First-principles data

r2SCAN+rVV10//rev-vdW-DF2 gives the reaction CH3CH2C(O)CHCHC* + O* → CH3CHC(O)CHCHC* + OH* on Rh(211) (remark: not checked against measurements; the slab's lower magnetic state isn't used) a reaction energy E_rxn, non-interacting separate adsorbates of -0.41 eV.
r2SCAN+rVV10//rev-vdW-DF2 gives transfer of the CH2C(CH)CH2 ligand from adsorbed Ru(CH2C(CH)CH2) to the Ru(10-11) surface, giving Ru* and CH2C(CH)CH2* (remark: this method puts whole depositions too far uphill) a reaction energy E_rxn, non-interacting separate adsorbates of 0.08 eV.
RPBE//r2SCAN+rVV10 gives the etch step (*O)3Si(CH3) + HF(g) + H2O(g) → (*O)2SiF(CH3) + *OH + H2O(g) (HF breaking the Si-O back bond, with H2O as the proton's relay) on a-SiO2 with 4.1 Si-CH3 groups/nm² (Si site with initial Si-O bond lengths of 1.61, 1.64 and 1.66 Å and Si-C of 1.84 Å, cleavage of the 1.66 Å bond, 1.45 nm² surface cell) (remark: not checked against measurements; may include the release of crowding strain; one patch of a glass that a learned potential made; one site of one small amorphous model) a reaction energy from separated reactants to separated products of -1.71 eV and a reaction energy from separated reactants to adsorbed products of -1.96 eV.
r2SCAN+rVV10 predicts that the reaction Mo(NMe2)4 → C8H23MoN4* + H* (by C-H scission; Mo(NMe2)4 = tetrakis(dimethylamido)molybdenum) at a full inhibitor layer of aniline (bound by aniline → C6H6N* + ½ H2; 2.0 per nm²) on bare W(110) slab (A = 1.48 nm² per cell) (remark: not checked against measurements) has a ΔEr for forming the adsorbed products from the non-interacting reactants of -1.27 eV.
RPBE//r2SCAN+rVV10 predicts that the reaction Ru(EtCp)(dmpd) → C14H19Ru* + H* (by C-H scission; Ru(EtCp)(dmpd) = (2,4-dimethylpentadienyl)(ethylcyclopentadienyl)ruthenium) on bare Mo(110) slab (A = 1.12 nm² per cell) (remark: not checked against measurements) has a ΔEr for forming the adsorbed products from the non-interacting reactants of -1.24 eV.
r2SCAN+rVV10//rev-vdW-DF2 gives CCHCH(C)O(ads) → CCHCHO(ads) + C(ads) on Ir(111) (remark: not checked against measurements) a reaction energy E_rxn, non-interacting separate adsorbates of -0.94 eV.
RPBE//rev-vdW-DF2 gives the decomposition of surface-bound CFO to surface-bound CO and fluorine adatom on Co(0001) (remark: not checked against measurements) a reaction energy E_rxn, non-interacting separate adsorbates of -1.25 eV.
r2SCAN+rVV10 gives the reaction Ru(tmm)(CO)3 → Ru(tmm)(CO)2* + CO (Ru(tmm)(CO)3 = tricarbonyl(trimethylenemethane)ruthenium) at a full inhibitor layer of benzenethiol (bound by PhSH + NH2* → C6H5S* + NH3; 3.4 per nm²) on amorphous Si3N4 with 4.3 NH2 and 4.3 NH per nm² (1.16 nm² cell) (remark: not checked against measurements; its edge-sharing tetrahedra may be unusually reactive; one patch of a glass that a learned potential made; the slab has a lower form) a ΔEr for forming the adsorbed products from the non-interacting reactants of 2.47 eV and a reaction energy from the separated reactants to the separated products of 2.63 eV.